Ba5Bi3F in Pnma by HSE06 → computed direct gap Eg^dir 1.32 eV
pyrite PtP2 by HSE06 → computed direct gap Eg^dir 2.12 eV
In6PtGe2O9 in Fm-3m, #225 by HSE06 → computed direct gap Eg^dir 2.64 eV
Ca3CdO4 in Pmmn by HSE06 → computed direct gap Eg^dir 3.74 eV, density 3.83 g/cc, E_hull (compound itself excluded from the hull) 61 meV atom⁻¹
In2ZnSeS3 in P2/m, #10 by HSE06 → computed direct gap Eg^dir 2.42 eV
SnMn2S4 in Pnma, #62 by HSE06 → computed direct gap Eg^dir 2.10 eV, computed band-gap energy (incl. SOC) 2.03 eV
Sc2CdS4 in Fd-3m, #227 by HSE06 → computed direct gap Eg^dir 1.97 eV, computed band-gap energy (incl. SOC) 1.94 eV, density 3.51 g/cc, E_hull (compound itself excluded from the hull) -23 meV atom⁻¹ [measured: band gap 2.3 eV (spinel), optical gap 2.3 eV (spinel, optical absorption)]
CoSm2BaO5 in Imm2, #44 by HSE06 (remark: 4f levels left out) → computed direct gap Eg^dir 3.18 eV
Ga2Sr3O6 in R-3, #148 by HSEsol → computed direct gap Eg^dir 4.46 eV, density 4.77 g/cc, E_hull (compound itself excluded from the hull) 47 meV atom⁻¹
α-Ga2O3 in R-3c by r2SCAN → computed direct gap Eg^dir 3.81 eV [measured: smallest direct gap 5.3 eV (α (corundum))]
BiAgBaSe3 in P21/m, #11 by HSE06 → computed direct gap Eg^dir 1.55 eV, density 6.55 g/cc, E_hull (compound itself excluded from the hull) 5 meV atom⁻¹
Pd3SrO6 in Cmmm, #65 by HSE06 → computed direct gap Eg^dir 1.11 eV
beta-Ca3N2 by HSE06 → computed direct gap Eg^dir 1.83 eV [measured: Ca3N2 (α, anti-bixbyite, Ia-3): band gap 1.55 eV]
Ta2Zn4O9 in P-3c1, #165 by r2SCAN → computed direct gap Eg^dir 3.64 eV
SnAsSe in Pnna by HSE06+D3 → computed direct gap Eg^dir 1.87 eV, density 5.57 g/cc, E_hull (compound itself excluded from the hull) 122 meV atom⁻¹
SnMnAg2S4 in I-4, #82 by HSE06 → computed direct gap Eg^dir 1.80 eV, computed band-gap energy (incl. SOC) 1.79 eV [measured: SnMnAg2S4 (monoclinic): band gap 2.0 eV]